Simulation summary

We ran r²SCAN+D4 on a sheet of SrH2S2 [P-3m1] (1 layer) (remark: doubtful) and found that its me* is 0.78 m_e.
We ran PBEsol on a (101) slab of CaTaIr [P4/nmm] (15.0 Å slab) and found that its workfunction is 3.86 eV.
When the S_O defect in CrSnO₂ [R3̄m] (1/14 substitution) is calculated with HSE06, the substitutional energy is 3.02 eV.
When the V_In (q = 0) defect (12-fold site) in CaIr₂In₇ [I4/mmm] (pure-element reservoirs, 30-atom supercell) is calculated with PBEsol, the energy of formation is 1.23 eV.
When Cs₂BaCdHgS₄ [Cm] is calculated with r2SCAN, the K0 is 23 GPa.
When the Hg_Al defect in MgAg₆Al [P4/mmm] (1/4 substitution) is calculated with PBEsol, the substitutional energy is 0.36 eV.
We ran HSE06 on ordered PtPd₃As₀.₅P₀.₅ [Cm] (remark: doubtful: it includes the strain energy of another functional's geometry) and found that its formation energy referenced to the C2/m phases of PtPd₃P and PtPd₃As is 3.881 meV per atom.
We ran r²SCAN+D3(BJ)-ATM on the V_Ca (q = 0) defect in Ca₃LaY₃Te₈ [R3̄m] (calculated in a cell of 30 atoms) and found that its N(E) within ~0.4 eV of EF is 0.260 states/eV per atom.
When the Sn_Cu defect in infinite-layer CaCuO₂ (1/8 substitution) is calculated with HSE06 (remark: doubtful: it includes the strain energy of another functional's geometry), the substitutional energy is -0.62 eV.
When BaIrPdIn2 [P4/nmm] is calculated with r²SCAN+rVV10, the N(E) within ~0.4 eV of EF is 0.523 states/eV per atom.
When YLuCu₄O₈ [I4̄] is calculated with SevenNet-l3i5 (machine-learned potential), the E_f is -1.68 eV per atom.
When the Co_Cr defect (4-fold site) in CuCr₅Se₈ [I4̄m2] (1/10 substitution) is calculated with PBEsol, the lattice parameter a is 7.267 Å, the cell length c is 10.23 Å, the average of the 4 shortest interatomic distances from the doping site is 2.302 Å and the atomic volume change ΔΩ/Ω0 is -1.752 %.
When the Ba_La (q = 0) defect in BaLaNO [R3m] (pure-element reservoirs, 28-atom supercell) is calculated with PBEsol, the energy of formation is 2.68 eV.
We ran HSE06 on a (010) slab of CaMg₂S₃ [Immm] (8.1 Å slab) and found that its γ_surf is 0.40 J/m².
When the (110) surface of Ti3Sn [Cmcm] (5.0 Å film) is calculated with HSE06, the workfunction is 4.37 eV.
When ZrNbZn6 [P4/mmm] is calculated with PBEsol, the N(E) within ~0.4 eV of EF is 0.526 states/eV per atom.